{"compound": "orthorhombic VHfO4", "space_group": "Cmmm", "system": "In_Hf, site fraction 1/4", "method": "DFT (PBEsol)", "ΔE_sub [eV]": 5.68}
{"compound": "orthorhombic Sn3GeO8", "space_group": "Immm", "system": "H_O (site 1 of 3), site fraction 1/16", "method": "DFT (PBEsol)", "ΔE_sub [eV]": 4.14}